DFT results

r²SCAN gives MgAuF6 (space group #15) a dNN(Mg–F) of 1.93 Å and a dNN(Au–F) of 1.94 Å.
r²SCAN gives Ca2VN3 (space group #64) a dNN(V–N) of 1.75 Å and a dNN(Ca–N) of 2.41 Å.
r²SCAN predicts that Li4CdSn2S7 (space group Cc) has a dNN(Sn–S) of 2.36 Å, a dNN(Li–S) of 2.40 Å and a dNN(Cd–S) of 2.54 Å.
r²SCAN gives Y4Co3C5 (space group #12) a distance between nearest carbon atoms of 1.35 Å, a dNN(Co–C) of 1.77 Å and a dNN(Y–C) of 2.39 Å.
r²SCAN gives CaRh2Ga9 (space group #191) a dNN(Rh–Ga) of 2.34 Å and a dNN(Ca–Ga) of 3.39 Å.
r²SCAN gives Ta6RuRh5 (space group Immm) a dNN(Ta–Rh) of 2.75 Å and a dNN(Ta–Ru) of 2.75 Å.
r²SCAN+rVV10 predicts that CaAc2TlN (space group #123) has a dNN(Ca–N) of 2.48 Å, a dNN(Ac–N) of 2.67 Å and a dNN(Ac–Tl) of 3.64 Å.
r²SCAN+rVV10 predicts that C19H8AuCl10Tl (space group #2) has a dNN(C–H) of 1.08 Å, a distance between nearest carbon atoms of 1.39 Å, a dNN(C–Cl) of 1.72 Å, a dNN(Au–C) of 2.05 Å and a dNN(Tl–Au) of 2.91 Å.
r²SCAN predicts that Ca2Pd4Ge3Si (space group P-4m2) has a dNN(Pd–Ge) of 2.48 Å, a dNN(Pd–Si) of 2.48 Å and a dNN(Ca–Pd) of 3.24 Å.
r²SCAN+U predicts that Cu2ZrF8 (space group #23) has a dNN(Cu–F) of 1.90 Å and a dNN(Zr–F) of 2.10 Å.
r²SCAN+U+rVV10 predicts that Cs3Cu2MnBr9 (space group P-3m1) has a dNN(Cu–Br) of 2.58 Å, a dNN(Mn–Br) of 2.65 Å and a dNN(Cs–Br) of 3.69 Å.
r²SCAN+rVV10 predicts that CdIBr2 (space group #2) has a distance between nearest iodine atoms of 2.68 Å and a dNN(Cd–Br) of 2.74 Å.
r²SCAN gives Li2CuH3 (space group #15) a dNN(Cu–H) of 1.60 Å and a dNN(Li–H) of 1.98 Å.
r²SCAN predicts that BaLaSi (space group Pnma) has a dNN(La–Si) of 3.08 Å and a dNN(Ba–Si) of 3.40 Å.
r²SCAN predicts that Y3MgRh2 (space group #123) has a dNN(Y–Rh) of 2.93 Å and a dNN(Y–Mg) of 3.36 Å.
r²SCAN gives YZnGe (space group P63/mmc) a dNN(Zn–Ge) of 2.39 Å and a dNN(Y–Ge) of 3.14 Å.
r²SCAN+rVV10 gives BaZnBi2 (space group #139) a dNN(Zn–Bi) of 2.84 Å, a distance between nearest bismuth atoms of 3.26 Å and a dNN(Ba–Bi) of 3.56 Å.
r²SCAN+rVV10 gives RbTbGeBr6 (space group #149) a dNN(Ge–Br) of 2.80 Å, a dNN(Tb–Br) of 2.80 Å and a dNN(Rb–Br) of 3.36 Å.
r²SCAN predicts that Eu2PtSi3 (space group #191) has a distance between nearest silicon atoms of 2.36 Å, a dNN(Pt–Si) of 2.39 Å, a dNN(Eu–Si) of 3.22 Å and a dNN(Eu–Pt) of 3.23 Å.
r²SCAN+rVV10 predicts that SrY6Te8 (space group #225) has a dNN(Y–Te) of 3.08 Å and a dNN(Sr–Te) of 3.23 Å.
r²SCAN+U predicts that CuNi2Mn3(PO4)6 (space group #1) has a dNN(P–O) of 1.48 Å, a dNN(Mn–O) of 1.81 Å, a dNN(Cu–O) of 1.90 Å and a dNN(Ni–O) of 2.04 Å.
r²SCAN predicts that Mg4Ni5Sn6 (space group #160) has a dNN(Ni–Sn) of 2.57 Å and a dNN(Mg–Ni) of 2.59 Å.
r²SCAN predicts that Pb2Pm2O7 (space group Fd-3m) has a dNN(Pb–O) of 2.17 Å and a dNN(Pm–O) of 2.35 Å.
r²SCAN+rVV10 gives CdSn2F6·6H2O (space group P-1) a dNN(O–H) of 0.98 Å, a dNN(H–F) of 1.63 Å, a dNN(Sn–F) of 2.07 Å and a dNN(Cd–O) of 2.26 Å.
r²SCAN gives CaCdSiO4 (space group #62) a dNN(Si–O) of 1.63 Å, a dNN(Cd–O) of 2.28 Å and a dNN(Ca–O) of 2.30 Å.
r²SCAN+rVV10 gives FeNb3Se10 (space group #6) a distance between nearest selenium atoms of 2.35 Å, a dNN(Fe–Se) of 2.47 Å and a dNN(Nb–Se) of 2.47 Å.
r²SCAN predicts that CaSi2 (space group #141) has a distance between nearest silicon atoms of 2.29 Å and a dNN(Ca–Si) of 3.09 Å.
r²SCAN predicts that Na5AuO2(CO3) (space group Pmm2) has a dNN(C–O) of 1.29 Å, a dNN(Au–O) of 2.00 Å and a dNN(Na–O) of 2.22 Å.
r²SCAN+U gives Cs2KFeOF5 (space group #107) a dNN(Fe–O) of 1.66 Å, a dNN(Fe–F) of 1.91 Å, a dNN(K–F) of 2.58 Å and a dNN(Cs–F) of 3.16 Å.
r²SCAN gives MoRhPt6 (space group #12) a dNN(Mo–Pt) of 2.72 Å, a distance between nearest platinum atoms of 2.73 Å and a dNN(Rh–Pt) of 2.76 Å.
r²SCAN predicts that TaW4Mo (space group #164) has a distance between nearest tungsten atoms of 2.74 Å and a dNN(Ta–Mo) of 2.75 Å.
r²SCAN+rVV10 gives TiW2Se2S4 (space group #156) a dNN(W–S) of 2.43 Å and a dNN(Ti–Se) of 2.51 Å.